PBEsol gives FeCo2(001) surface [I4/mmm, tetragonal] (5.3 Å slab) an E_surf of 3.04 J/m2.
r2SCAN gives ordered Ga0.75Al0.25N(010) surface [Cm, monoclinic] (6.3 Å slab) (remark: doubtful: it includes the strain energy of another functional's geometry) an E_surf of 2.06 J/m2.
MACE-MPA-0 (machine-learned potential) predicts that SrCu2N2(110) surface [P2/m, monoclinic] (5.0 Å slab) has an E_surf of 0.19 J/m2.
PET-OMAD-S (machine-learned potential) predicts that zinc-blende ZnSe(110) surface (12.2 Å slab) has an E_surf of 0.39 J/m2. Experiment gives it a surface energy of 0.6 J/m² ((110) face, fracture energy, fracture experiments).
PBEsol predicts that the (010) surface of Ba2LaNbO6 [C2/m] (12.1 Å film) has an E_surf of 1.01 J/m2.
PBE gives Si2CN4(100) surface [Aea2, orthorhombic] (8.3 Å slab) an E_surf of 1.22 J/m2.
LDA gives the (111) surface of AuCu3-type ScIn3 [Pm-3m] (7.7 Å film) (remark: doubtful: it includes the strain energy of another functional's geometry) an E_surf of 0.88 J/m2.
PET-OMat-S (machine-learned potential) gives Fe2N(001) surface [Pbcn, orthorhombic] (4.7 Å slab) an E_surf of 1.48 J/m2.